First-principles data

1. low-cristobalite SiO$_2$(101) (single-silanol coverage: 4.9 nm⁻²), band of the skeletal bend at N bonded to two C and Hf (mixed with the skeletal bend at Hf bonded to N and four O; one mode per cell) at the reacting site before the step O-Hf(NEtMe)(OH)2* + H2O → O-Hf(OH)3* + HNEtMe (earlier: Hf(NEtMe)4 binds at O-H and loses NEtMe as HNEtMe, then H2O replaces the grafted group's NEtMe with OH, releasing HNEtMe (twice)), slab model with a cell area of 1.6 nm²: rev-vdW-DF2 (remark: not checked against measurements) absolute IR intensity A per cell (E-field perpendicular to the surface) 20 km/mol
2. Si(100)-(2×1), with one NH2 and one H on each dimer, and every NH2 on the same side of the row, band of the N-C stretch of CH2 bonded to C and N (mixed with the N-C stretch of CH3 bonded to N; the higher in wavenumber of 2 such; 3 modes per cell) at the reacting site after the step N-H* + Hf(NEtMe)4 → N-Hf(NEtMe)3* + HNEtMe, 1.2 nm² cell: rev-vdW-DF2 (remark: not checked against measurements; the product may have lower forms) absolute IR intensity A per cell (E-field perpendicular to the surface) 9.2 km/mol